Calculated properties

rev-vdW-DF2 run on reaction N(CH3)2* → CH3N* + CH3* on Al-terminated D0₂₃-ZrAl3(110) finished: length of the breaking N-C bond in the transition state = 2.25 angstrom, TS imaginary mode frequency with a frozen slab (absolute value) = 467 cm⁻¹, net Bader charge on the adsorbate in the activated complex = -1.42 e, change in forward activation energy on including zero-point energy = -0.16 eV